DFT results

Formula & Symmetry & System & Theory & Remark & Result \\
\hline
TlGaSe2 & I4/mcm & - & PW91 & doubtful: it includes the strain energy of another functional's geometry & ΔH$_f$ -0.6 eV/atom \\
Lu4P2S3 & P-6m2 & Si substituting for P (site 2 of 2), 1 in 6 & LDA & doubtful: it includes the strain energy of another functional's geometry & ΔE$_{sub}$ 1.6 eV \\
tetragonal strontium magnesium tungstate(100) surface & - & 8.3 Å thick & r²SCAN & - & electron affinity 3.4 eV \\
HfZrS$_3$Se & Cm & nanosheet, layer count 2 & PBE+D3(BJ) & - & cleavage energy 0.4 J m-2 \\